DFT results

* Ti2Pd3Ag (P4/mmm), neutral Pd vacancy (next to 4 Ag, 4 Pd and 4 Ti), 24-atom cell: DFT-PBEsol electronic density of states near the Fermi level (within about 0.4 eV) 0.987 states/eV per atom
* MnPd3Al4 (110) (P4/mmm), 4.2 Å slab: DFT-PBEsol surface energy γ 1.54 J/m^2
* Ga2AlAsSe3 (Cm): DFT-PBEsol effective mass of electrons 0.10 mₑ
* TlMnAsI6 (P312), neutral Mn interstitial, 27-atom cell, from the pure elements: DFT (LDA) (remark: doubtful: it includes the strain energy of another functional's geometry) defect formation enthalpy ΔHf 1.14 eV
* AgCuTeO (P4/nmm): DFT-PBEsol frequency of the lowest Γ-point optical mode (negative values denote imaginary frequencies) 27.36 cm^-1
* Mg2Rh5NiB2 (P4/mbm), neutral nickel vacancy, simulation box of 40 atoms: HISS (remark: doubtful) total spin magnetic moment of the cell 4.522 μB
* Ni5Si2 (P2/m), silver-for-nickel substitution (11-fold site), substitution level 1/20: DFT-PBEsol ΔE_sub 1.40 eV
* LiNb3O8 (P1), neutral Nb vacancy (site 3 of 3), 36-atom cell: r²SCAN+D3(BJ) total spin magnetic moment of the cell 3 μB, highest spin magnetic moment among all atomic sites 0.769 μB
* Sr5Ga2 (C2/c): optB88-vdW electronic density of states near the Fermi level (within about 0.4 eV) 1.068 states/eV per atom
* RhGaSe3, Sn substituting for Ga in a sheet, 1 in 4: r²SCAN+D3(BJ) (remark: doubtful) total spin magnetic moment of the cell 0.333 μB, highest spin magnetic moment among all atomic sites 0.070 μB
* CsMgTlCl6 (P312): PET-MAD-S 1.6+D3(BJ) (machine-learned potential) bulk modulus 19 GPa
* MgCdGa7 (Imm2): DFT (r2SCAN) V/N 18.4 Å³ per atom
* MgYRh4Sb2 (R-3m): DFT-PBEsol elastic tensor component C33 118.8 GPa, elastic tensor component C44 32.95 GPa, polycrystalline Poisson's ratio ν (Hill average) 0.369, longitudinal acoustic velocity (polycrystalline average) 4.398 km/s, vt (polycrystal) 2.002 km/s, elastic Debye temperature θD 261.2 K
* Y2ScAu (Imm2), (010) surface, 12.7 Å film: MS-B86bl workfunction 3.23 eV
* Co3Pd (111) (Pm-3m), 4.1 Å slab: PBEsol+SOC workfunction 5.10 eV
* Ti3TaCo8 (P-4m2): EAM (force field) elastic tensor component C44 80.77 GPa, polycrystalline Poisson's ratio ν (Hill average) 0.321